DFT results

We ran PBE on BeS in P42/mnm and found that its hole mass (harmonic mean over directions) is 0.620 m_e. When high quartz (SiO2) (biaxially strained by +2% in the (11-20) plane) is calculated with r2SCAN (remark: doubtful), the hole mass (harmonic mean over directions) is 2.633 m_e and the energy relative to the unstrained cell is 7.325 meV/atom. When Cd4HgTe5 in Imm2 is calculated with PBE (remark: doubtful: the gap is so narrow that the bands may be inverted), the hole mass (harmonic mean over directions) is 0.076 m_e. We ran PBE on ordered Al0.5Ga0.5As0.5P0.5 in Pmm2 (ε_biax = +2.4% in the (010) plane, all other strains zero) and found that its hole mass (harmonic mean over directions) is 0.184 m_e, its energy relative to the unstrained cell is 13.04 meV/atom and its mean in-plane stress, positive in tension is 3.819 GPa. When K2BiSbS4 in C2/m is calculated with PBEsol (remark: doubtful), the hole mass (harmonic mean over directions) is 2.056 m_e. When a sheet of Sb4S3Te3 (+1% biaxial strain in its plane) is calculated with PBE (remark: doubtful), the hole mass (harmonic mean over directions) is 0.417 m_e. We ran r2SCAN on LuScIn2N4 in Cm (remark: doubtful) and found that its hole mass (harmonic mean over directions) is 0.606 m_e. When Mg3Al2O6 in R3m (biaxially strained by +1.6% in the (0001) plane) is calculated with r²SCAN+D4 (remark: doubtful), the hole mass (harmonic mean over directions) is 2.539 m_e. When W3MoSe8 in Imm2 (+3% uniaxial strain along [001]) is calculated with r2SCAN, the hole mass (harmonic mean over directions) is 0.820 m_e. When CaH12O6I2 in P321 (in the unit cell of CaH12O6Br2) is calculated with PBEsol (remark: doubtful), the hole mass (harmonic mean over directions) is 0.753 m_e. We ran PBEsol on CdSnSi2O6 in C2/c (ε_biax = +2.4% in the (001) plane, all other strains zero) and found that its hole mass (harmonic mean over directions) is 1.342 m_e, its energy relative to the unstrained cell is 8.305 meV/atom and its mean in-plane stress, positive in tension is 4.415 GPa. When BiGaO3 in R-3c is calculated with r²SCAN+D3(BJ), the hole mass (harmonic mean over directions) is 1.020 m_e. We ran PBEsol on ordered In0.5Ga0.5P0.75As0.25 in Pmm2 (uniaxial [100] strain of +2%) and found that its hole mass (harmonic mean over directions) is 0.116 m_e, its energy relative to the unstrained cell is 2.789 meV/atom and its uniaxial stress, positive in tension is 1.947 GPa. When GeSiO4 in Imm2 (at 7.5 GPa) is calculated with PBE (remark: doubtful), the hole mass (harmonic mean over directions) is 1.978 m_e. When ordered AlP0.5As0.5 in R3m (ε_biax = -3% in the (0001) plane, all other strains zero) is calculated with PBE, the hole mass (harmonic mean over directions) is 0.327 m_e, the energy relative to the unstrained cell is 24.73 meV/atom and the mean in-plane stress, positive in tension is -6.310 GPa. When ordered GaP0.5As0.5 in P-4m2 is calculated with PBEsol, the hole mass (harmonic mean over directions) is 0.143 m_e, the shear modulus (Hill average) is 48.03 GPa, the Young's modulus (Hill average) is 119.3 GPa, the elastic constant C11 is 149.9 GPa and the elastic constant C12 is 26.61 GPa.